{"compound": "GaAl3N2As2", "space_group": "R3m", "system": "S substituting for N (next to 3 Al and 1 Ga), 1 in 8", "method": "DFT (PBE)", "remark": "doubtful: it includes the strain energy of another functional's geometry", "substitutional energy [eV]": -0.55}
{"compound": "NaLiGaH2", "space_group": "I4mm", "system": "Zn substituting for Ga, 1 in 5", "method": "DFT (PBE)", "substitutional energy [eV]": 0.23}